Q: What does vdW-DF2 give for Y2ScNa3O6 (space group C2/m) (remark: doubtful)?
A: The hole effective mass m_h* harmonically averaged over directions is 1.101 m_0.

Task: estimate the LMBJ result for In2BaP2 (space group R-3m).
Answer: hole effective mass m_h* harmonically averaged over directions 0.192 m_0

Q: What does optB86b-vdW give for Be2Cd3STe4 (space group Imm2)?
A: The hole effective mass m_h* harmonically averaged over directions is 0.454 m_0.

Q: What does r2SCAN give for InAuHf (space group F-43m)?
A: The hole effective mass m_h* harmonically averaged over directions is 0.512 m_0, the VRH shear modulus G is 59.98 GPa, the Hill-averaged Young's modulus is 155.5 GPa, the C11 is 188.5 GPa and the C12 is 96.71 GPa.

Q: What does r2SCAN give for In2Tl2Rb3CsTe4 (space group Pm)?
A: The hole effective mass m_h* harmonically averaged over directions is 0.886 m_0, the max. Γ phonon freq. (computed cell) is 126.3 cm-1 and the enthalpy of mixing ΔH_mix from the Pm end members Cs2TlInTe2 and Rb2TlInTe2 is 1.142 meV atom⁻¹.

Q: What does r²SCAN-L give for HfKO3 (space group C2/m) (remark: doubtful)?
A: The hole effective mass m_h* harmonically averaged over directions is 4.063 m_0.

Q: What does r2SCAN give for AgNaS (space group F-43m)?
A: The hole effective mass m_h* harmonically averaged over directions is 0.351 m_0.

Task: estimate the LDA result for InK3Br4 (space group I4/mmm).
Answer: hole effective mass m_h* harmonically averaged over directions 0.410 m_0, VRH shear modulus G 8.80 GPa, Hill-averaged Young's modulus 23.30 GPa, C11 53.90 GPa and C12 5.97 GPa

Task: estimate the LDA result for HgCd3Mg2S6 (space group P3m1).
Answer: hole effective mass m_h* harmonically averaged over directions 0.310 m_0

Task: estimate the r2SCAN result for InCa2NaCl6 (space group R3).
Answer: hole effective mass m_h* harmonically averaged over directions 3.158 m_0

Q: What does MGGAC give for GaPSiTe (space group P3m1)?
A: The hole effective mass m_h* harmonically averaged over directions is 0.383 m_0.

Q: What does PBEsol give for TlRbO2 (space group R-3m) (remark: doubtful)?
A: The hole effective mass m_h* harmonically averaged over directions is 1.220 m_0.

Task: estimate the r2SCAN result for Cd4HgSSe4 (space group R3m).
Answer: hole effective mass m_h* harmonically averaged over directions 0.179 m_0

Q: What does r²SCAN+D3(BJ) give for CdB2ZrS3O3 (space group P1)?
A: The hole effective mass m_h* harmonically averaged over directions is 1.915 m_0.

Task: estimate the AM05 result for La2NbAsO8 (space group I-4m2) (remark: doubtful).
Answer: hole effective mass m_h* harmonically averaged over directions 1.789 m_0

Task: estimate the LDA result for Sr2Br3Cl (space group P-4m2).
Answer: hole effective mass m_h* harmonically averaged over directions 0.811 m_0, VRH shear modulus G 12.43 GPa, Hill-averaged Young's modulus 33.66 GPa, max. Γ phonon freq. (computed cell) 158.7 cm-1, enthalpy of mixing ΔH_mix from the Fm-3m end members SrCl2 and SrBr2 11.74 meV atom⁻¹ and Voigt-Reuss-Hill Poisson ratio ν_VRH 0.354

Task: estimate the r2SCAN result for Al5P3AsSb (space group R3m).
Answer: hole effective mass m_h* harmonically averaged over directions 0.294 m_0

Task: estimate the r2SCAN result for HgNa2Cs2As2 (space group R-3m) (remark: doubtful).
Answer: hole effective mass m_h* harmonically averaged over directions 1.528 m_0

Task: estimate the vdW-DF3-opt1 result for KIF2 (space group P6_3/mmc).
Answer: hole effective mass m_h* harmonically averaged over directions 1.083 m_0

Task: estimate the r2SCAN result for Al4PAsSb2 (space group I-42m).
Answer: hole effective mass m_h* harmonically averaged over directions 0.245 m_0 and max. Γ phonon freq. (computed cell) 378.9 cm-1

Task: estimate the rev-vdW-DF2 result for Au2CaGeSe2Te2 (space group C2) (remark: doubtful: it relaxed to a cell whose proportions differ from the given one's by over 8%).
Answer: hole effective mass m_h* harmonically averaged over directions 0.503 m_0

Q: What does LDA give for NaAgHgGeSSe3 (space group P1) (remark: doubtful: the gap is so narrow that the bands may be inverted)?
A: The hole effective mass m_h* harmonically averaged over directions is 0.995 m_0.

Task: estimate the r2SCAN result for Ti4Pt4Sn3Si (space group Amm2).
Answer: hole effective mass m_h* harmonically averaged over directions 0.788 m_0

Task: estimate the PBEsol+D4 result for Li6OTe2 (space group P-3m1).
Answer: hole effective mass m_h* harmonically averaged over directions 0.423 m_0, VRH shear modulus G 23.93 GPa, Hill-averaged Young's modulus 59.17 GPa, C11 77.07 GPa and C12 23.69 GPa

Task: estimate the r²SCAN+SOC result for Zn4BeSe3Te2 (space group Imm2).
Answer: hole effective mass m_h* harmonically averaged over directions 0.279 m_0

Task: estimate the r2SCAN result for Rb2CdFCl3 (space group Immm) (remark: doubtful).
Answer: hole effective mass m_h* harmonically averaged over directions 1.239 m_0

Q: What does HSEsol give for Cs3FrI4 (space group Cmmm) (remark: doubtful)?
A: The hole effective mass m_h* harmonically averaged over directions is 1.134 m_0.

Task: estimate the MGGAC result for LiNaS (space group F-43m) (remark: doubtful).
Answer: hole effective mass m_h* harmonically averaged over directions 1.061 m_0

Task: estimate the TASK result for AuCs3O (space group Pm-3m).
Answer: hole effective mass m_h* harmonically averaged over directions 1.093 m_0

Q: What does HISS give for La3Ca3As2PS3 (space group Cm)?
A: The hole effective mass m_h* harmonically averaged over directions is 0.625 m_0, the VRH shear modulus G is 40.42 GPa, the Hill-averaged Young's modulus is 99.64 GPa, the max. Γ phonon freq. (computed cell) is 258.9 cm-1, the enthalpy of mixing ΔH_mix from the R3m end members CaLaAsS and CaLaPS is 1.010 meV atom⁻¹ and the Voigt-Reuss-Hill Poisson ratio ν_VRH is 0.233.

Q: What does LDA give for HgCd2Mg3Se6 (space group P3m1)?
A: The hole effective mass m_h* harmonically averaged over directions is 0.203 m_0.

Task: estimate the HSEsol+SOC result for CaSr3BaO5 (space group Cm) (remark: doubtful).
Answer: hole effective mass m_h* harmonically averaged over directions 0.847 m_0